1. KScSSe [R3m]: MACE-MPA-0 (machine-learned potential) polycrystalline shear modulus in the Voigt-Reuss-Hill approximation 27.04 GPa, modulus of elasticity (Hill average) 66.85 GPa, C11 84.66 GPa, C12 23.63 GPa, C13 22.11 GPa, C33 75.73 GPa
2. MgGa2Se2S2 [C2]: r²SCAN elastic-constant Debye temperature T_D 279.9 K